We ran DD-PBE0 on InBiTa2O8 (P-1) and found that its calculated E_gap is 4.67 eV.